First-principles data

A surface Zr atom (bonded to 6 O; 1.3 Å below the adsorbate-free surface's top heavy atom) beside the adsorbed product of the step O-H* + GaMe3 → O-GaMe2* + CH4 on monoclinic ZrO$_{2}$($\bar{1}$11) hydroxylated to 4.5 bridged OH groups/nm² (adsorbate coverage of 0.75 per nm²) was studied in PBEsol ΔSCF on r2SCAN+rVV10 geometries (remark: its lab check passed, but had no case like this; its calibration, in a metal, may not carry over; the product may have lower forms; less sure for a transition metal in a compound), where its core-level Zr 3d5/2 binding energy (from the vacuum level of the adsorbate-free surface, calibrated to one measured line) equals 186.14 eV.